{"formula": "Ta substituted for one Ti atom 0.2 Å below the TiN(100) surface", "xc": "r²SCAN+rVV10 on rescaled rev-vdW-DF2 geometries", "remark": "the same calculation in rev-vdW-DF2 missed its lab check on pure metals", "substitution energy (Ta taken from solid Ta, Ti returned to solid Ti) [eV]": 1.49}